Simulation summary

Formula  Space group  Theory  Calculated density [g/cc]  Signed distance to the hull of all other phases (positive above) [meV atom⁻¹]  E_coh per atom [eV per atom]  D(E_F) [per eV per atom]
Sn2Pt3Sb  #63  r²SCAN  12.79  1  4.90  0.39